[r2SCAN + spin-orbit coupling] HfS2 (P63/mmc), electrons: Seebeck coefficient at 300 K (doping 1e+18 per cm³) = -548 μV/K, Seebeck coefficient at 300 K (doping 1e+19 per cm³) = -352 μV/K, Seebeck coefficient at 300 K (doping 1e+20 per cm³) = -168 μV/K, Seebeck coefficient at 300 K (doping 1e+21 per cm³) = -49 μV/K
[HSE06 + spin-orbit coupling] paratellurite (TeO2), hole transport: Seebeck coefficient at 300 K (doping 1e+18 per cm³) = 716 μV/K, Seebeck coefficient at 300 K (doping 1e+19 per cm³) = 518 μV/K, Seebeck coefficient at 300 K (doping 1e+20 per cm³) = 321 μV/K, Seebeck coefficient at 300 K (doping 1e+21 per cm³) = 136 μV/K